At the DFT (PBEsol) level, O solute diffusion along the fcc-Ir Σ7 (321)/[-111] symmetric tilt GB (remark: the same calculation in r2SCAN missed its lab check) shows an activation energy including any defect formation (along [-111]) of 0.99 eV, an activation energy including any defect formation (along [1-45]) of 1.55 eV, an activation energy in the easiest direction minus the bulk's of -1.66 eV and an activation energy in the easiest direction minus the bulk's, plus the segregation energy of -2.98 eV.
According to r²SCAN+rVV10, the reaction Se-Se + CH3OH → Se-OCH3 + H-Se of one molecule with one Se-Se bond in vitreous GeSe$_{2}$ (at one 2.36 Å bond picked for a low transition state, with the attacked Se bonded to 1 Ge and 1 Se, and the leaving Se to 1 Se and 1 Ge at an angle of 101° to the bond, in the product) (remark: a learned potential made the glass) has a Bader charge of the attacked Se of 0.18 e, a Bader charge of the leaving Se of -0.14 e, a Bader charge of the molecule's O of -1.04 e and a Bader charge of the transferred H of -0.03 e.
At the r2SCAN meta-GGA level, Ge at the Si position complexed with a N monovacancy in β-Si$_{3}$N$_{4}$ (charge +3, on the N site with 3 Si at 1.73 Å, atom: Ge with 3 N at 1.75 to 1.76 Å, part of the defect) shows a Bader charge of Ge (ground state) of 2.02 e.
At the BEEF-vdW on rev-vdW-DF2 geometries level, an ordered monolayer of the carboxylic acid C7HF5O2 (R-COOH → RCOO* + H*, R = pentafluorophenyl, H* on a surface anion) on clean monoclinic WO$_{3}$(001) (remark: not checked against measurements; a small difference, which magnifies errors; at one density or more, protons moved, so the layer isn't quite the equation's product) shows a reaction energy per added molecule (on going from 1.84 to 3.69 per nm², negative if favourable) of -1.1 eV.
According to r²SCAN+rVV10, the etch step *Zr + *OH + HF(g) + H2O(g) → *Zr-F + H2O(g) + H2O(g) (HF turning OH into H2O, with H2O as the proton's relay) on hydroxylated (001) surface of monoclinic ZrO$_{2}$, with bridging OH at 7.5 nm⁻² (in-plane cell area of 1.07 nm²) has a length of the new Zr-F bond in the product of 2.00 Å.
According to ωB97M-V/SMD//B3LYP-D4, the aqueous cleavage of the Ge-H bond of GeH2(GeH3)-H (a cluster model of germanium) by OH⁻ with N(CH3)4⁺ (3 further explicit waters, etchant at 1 mol/L, its parts already together, direct path with no adduct) (remark: this method missed its lab check; the change with temperature is unreliable; rough, as its top isn't a saddle; ωB97M-V's barriers for Ge and SiGe are far above those from measured etch rates) has a Gibbs energy barrier at 80 °C (largest rise from the reactants or any minimum reached first) of 119.1 kJ/mol and a log10 of the Eyring rate per bond in s⁻¹ (80 °C, 1 mol/L of preassociated etchant) of -4.8.
According to DFT (PBEsol), the band of the Si-O stretch of OH bonded to Si and Y (one mode per cell) at the reacting site before the step Y-O-H* + HfCl4 → Y-O-HfCl3* + HCl (earlier: YCp3 binds at O-H and loses Cp as CpH, then H2O replaces the grafted group's Cp with OH, releasing CpH (twice)) on α-cristobalite SiO2(101) with 4.9 single silanols per nm² (1.6 nm² cell) (remark: not checked against measurements; one OH had gained or lost an atom beforehand, which the equation doesn't show; rough, from few k-points) has an infrared intensity (per cell, summed over both in-plane directions) of 61 km/mol.
According to r²SCAN+rVV10, antipolar orthorhombic (Pbca) HfO2 with Al on 9.38% of the cation sites and V on 9.38% of the cation sites (stress-free, one quasi-random Hf26Al3V3O64 cell) (remark: not checked against measurements) has a theoretical band gap (counting any defect levels) of 1.97 eV.
At the r²SCAN+rVV10 level, a C atom (bonded to H and C, and to Ti of the surface; one of 2 alike) of intact adsorbed C2H2 on pristine TiN(100) (surface coverage 0.86 nm⁻²) shows a bond length C-H of 1.10 Å, a bond length C-C of 1.35 Å, a bond length C-Ti (to the surface) of 2.16 Å and a height above the adsorbate-free surface's top heavy atom of 2.1 Å.
According to r²SCAN-D4//ωB97X-D3(BJ), the gas-phase dissociative electron attachment e⁻ + AlMe2(hmds) → AlMe(hmds)⁻ + CH3 (hmds: bis(trimethylsilyl)amido) (remark: not checked against measurements) has a thermochemical threshold energy at 0 K of 2.34 eV.
According to PBEsol on r²SCAN geometries, Nb at the Si position in orthorhombic IrSi (Pnma) (chemical-potential range limited by precipitation of the pure elements or by vacancies forming spontaneously, without other compounds as competing phases) (remark: not checked against measurements) has a solution energy (Ir-rich, Nb from bulk Nb) of 0.27 eV and a solution energy (Si-rich, Nb from bulk Nb) of 1.73 eV.
According to r2SCAN meta-GGA, Bi migration by the vacancy mechanism in CoSi2 (Fm-3m) (on Si's site, paired with a vacancy of Si, rich limits set by the pure elements or spontaneous vacancies, ignoring other compounds) (remark: this method missed its lab check; diffusion in real samples may be far faster) has an activation energy of diffusion with equilibrium vacancies (Co-rich) of 2.28 eV and an activation energy of diffusion with equilibrium vacancies (Si-rich) of 2.90 eV.
At the r²SCAN + T-matrix and Boltzmann transport level, an O interstitial in InN (+1 charge state with 1 unpaired spin, without phonon-carrier scattering, isotropic average) (remark: this method missed its lab check on dopants that give free carriers; the defect's scattering is probably a little low; leaves out scattering by the defect's spin or reorientation; rough, as an atom is too loosely held to be harmonic) shows a threshold defect concentration (lowering the lattice thermal conductivity at 300 K by 10%) of 6.2e+18 cm⁻³ and a threshold defect concentration (lowering the lattice thermal conductivity at 300 K by 50%) of 8.5e+19 cm⁻³.
According to transition-state theory on r²SCAN+rVV10, the reaction Si-CH3 + HBr → Si-Br + CH4 of one molecule with one Si-CH3 bond in organosilicate glass (SiCOH) with one methyl group to each Si (modelled as Si22C22O33H66) (at one 1.84 Å bond picked as typical, with the attacked Si bonded to 3 O and 1 C, and the leaving C to 3 H and 1 Si at angles of 109°, 112° and 112° to the bond) (remark: not checked against measurements; the glass is a bond-switching model; may be several orders of magnitude too high; no tunnelling or back reaction) has a log10 of the rate constant in s⁻¹ (once the molecule is beside the bond, 25 °C) of -21.3 and a log10 of the rate per bond in s⁻¹ (in equilibrium with the gas at 1 bar, 25 °C) of -21.4.
At the HSE06 hybrid DFT level, N occupying a lattice site of Si with additional H near the interface between a film of HfO$_{2}$ and its Si(001) substrate (interface 1 (HfO$_{2}$ on the upper Si(001) face), 1.8 Å into the Si) (remark: one site in one model; shallow levels aren't counted; includes a wider rearrangement of the stack; its depth differs with its charge) shows a stable charge across the gap of Si of 0.00 e.
According to optB88-vdW//rev-vdW-DF2, the reaction Rh(cod)(Cp)* + O* → Rh(cod)* + cyclo[CH(O)CHCHCHCH]* on Rh(211) precovered with 7.9 O per nm² (1.78 nm² cell, cod: 1,5-cyclooctadiene) (remark: the same calculation in rev-vdW-DF2 missed its lab check on clean surfaces' barriers; the surface itself rearranges; the layer rearranges into a higher form than its reference, and a lower one may exist; an adsorbate's ring lies on the surface, and has nearly left its metal; the barrier may be too high, as the path starts above the reactants' lowest state; the barrier may be too low, as DFT didn't follow the whole path; DFT didn't follow the whole path) has an activation barrier from the separately adsorbed reactants of 1.54 eV.